Simulation summary

We ran rev-vdW-DF2 on half-Heusler titanium nickel stannide (+0.75% biaxial strain in the (001) plane) and found that its lowest optical phonon at the zone centre (negative if imaginary) is 209.5 cm⁻¹.
When Ba2ZrSnO6 (Fm-3m) (at 6 GPa) is calculated with PBEsol, the lowest optical phonon at the zone centre (negative if imaginary) is 48.96 cm⁻¹.
We ran PBE on Sc3BSn (Pm-3m) (+2% uniaxial strain along [111], other dimensions held) and found that its lowest optical phonon at the zone centre (negative if imaginary) is 112.8 cm⁻¹.
When hexagonal WSO6 (P6/mmm) is calculated with PET-OMat-S (machine-learned potential), the lowest optical phonon at the zone centre (negative if imaginary) is -556.1 cm⁻¹.
We ran r2SCAN on orthorhombic nickel diantimonide (Pnnm) (+0.8% biaxial strain in the (010) plane) and found that its lowest optical phonon at the zone centre (negative if imaginary) is 86.69 cm⁻¹.
We ran MACE-MPA-0 (machine-learned potential) on orthorhombic TlGaPAs (Pmm2) and found that its lowest optical phonon at the zone centre (negative if imaginary) is 47.68 cm⁻¹.
When hexagonal Mo2SSe3 (P-6m2) is calculated with PBE+D3(BJ), the lowest optical phonon at the zone centre (negative if imaginary) is 20.62 cm⁻¹.
We ran MACE-MPA-0 (machine-learned potential) on tetragonal TaNbO4 (P-421m) and found that its lowest optical phonon at the zone centre (negative if imaginary) is 96.61 cm⁻¹.
We ran PET-OMat-S (machine-learned potential) on NiCu2Hg (P4/mmm) and found that its lowest optical phonon at the zone centre (negative if imaginary) is 100.5 cm⁻¹.
When wurtzite indium mononitride (P63mc) is calculated with PBE, the lowest optical phonon at the zone centre (negative if imaginary) is 83.61 cm⁻¹.
We ran r2SCAN+rVV10 on Be2RuPt (P4/mmm) (at 2 GPa) and found that its lowest optical phonon at the zone centre (negative if imaginary) is 117.8 cm⁻¹.
When chalcopyrite cadmium germanium diarsenide (I-42d) (+1.5% biaxial strain in the (001) plane) is calculated with r2SCAN, the lowest optical phonon at the zone centre (negative if imaginary) is 47.40 cm⁻¹.
We ran PET-MAD-S 1.6 (machine-learned potential) on rhombohedral Pb2GeSn (R3m) and found that its lowest optical phonon at the zone centre (negative if imaginary) is 27.08 cm⁻¹.
When TlNbO3 (Pbcm) is calculated with PBEsol, the lowest optical phonon at the zone centre (negative if imaginary) is -67.52 cm⁻¹.
We ran r2SCAN on tetragonal HfZrN2 (P4/mmm) (+2% uniaxial strain along [100], other dimensions held) and found that its lowest optical phonon at the zone centre (negative if imaginary) is 171.1 cm⁻¹.
When HgTlAlTe4 (I-4) is calculated with PET-OMAD-S (machine-learned potential), the lowest optical phonon at the zone centre (negative if imaginary) is 33.70 cm⁻¹.